DFT results

## In2Ga2NSb3 in R-3m
r²SCAN results
calculated band gap: 0.0 eV

## Be3CdS4 in P-43m
PET-OMat-S (machine-learned potential) results
energy of formation: -0.9 eV/atom

## cubic Rh7Li in Fm-3m
PET-OMat-S (machine-learned potential) results
energy of formation: 0.0 eV/atom

## monoclinic C2H4N2Te2 in P2_1/c, on the lattice of C2H4N2Se2
HSE06+D3 results
mean electron mass: 0.86 m_e

## Ga4Al3P6As in R3m
r²SCAN results
hole mass (harmonic mean over directions): 0.337 m_e

## tetragonal CaMnO2 in P4/mmm, spins up-up-down-down
HSE results
largest spin moment on one atom: 3.427 μB

## orthorhombic Sc3SiS2 in Immm
r²SCAN results
calculated band gap: 0.0 eV

## K2LiScBr6 in P4/mcc
HSE results
median energy of the optical transitions: 9.434 eV

## trigonal Mn2RuC6As6 in P-31m
HSE12s results
remark: not the ground state
calculated smallest direct gap: 1.129 eV
largest spin moment on one atom: 4.426 μB

## trigonal Ba2PbScTi2O9 in P-3m1
GGA-PBEsol results
density of states within about 0.4 eV of the Fermi level: 0.555 states/eV per atom

## tetragonal Ru3IrNiAl5 in P4mm
DFT-LDA results
calculated band gap: 0.0 eV

## tetragonal TiPtAl2 in P4/mmm
PBEsol+DMFT results
calculated band gap: 0.0 eV

## La2Mn2Al2C in C2/m, spins ferromagnetic
r²SCAN results
density of states within about 0.4 eV of the Fermi level: 0.661 states/eV per atom
spin polarisation near the Fermi level: -32.08 %
largest spin moment on one atom: 2.554 μB

## TaTi3O8 in R-3
GGA-PBEsol results
net moment: 0.1 μB/atom

## orthorhombic Mn5Al6 in Immm
PET-OMat-S (machine-learned potential) results
shear modulus (Hill average): 51.47 GPa
Young's modulus (Hill average): 133.2 GPa
Poisson's ratio (Hill average): 0.294
longitudinal speed of sound in a polycrystal: 6.078 km/s
transverse speed of sound in a polycrystal: 3.284 km/s
elastic Debye temperature: 454.9 K

## Rh4Sb4SeS3 in R3, -1.5% biaxial strain in the (0001) plane
GGA-PBEsol results
hole mass (harmonic mean over directions): 0.361 m_e
energy relative to the unstrained cell: 7.023 meV/atom
mean in-plane stress, positive in tension: -4.050 GPa